{"compound": "Mg2SiO4", "space_group": "Fd-3m", "system": "Cu substituting for Si, 1 in 8", "method": "mBEEF", "remark": "doubtful: it includes the strain energy of another functional's geometry", "substitution energy E_sub [eV]": 9.90}